DFT results

When N substituting for O (site 5 of 5) in NbVO5 (space group Cc) (10% N) is calculated with HSE06 (remark: doubtful), the calculated widest gap in the density of states around EF is 1.442 eV.

When substitutional phosphorus on the oxygen site (PO) (next to 2 Si) in GeSiN₂O (space group Cm) (1 of 6 replaced) is calculated with HSE06@PBE (remark: doubtful), the calculated widest gap in the density of states around EF is 2.150 eV.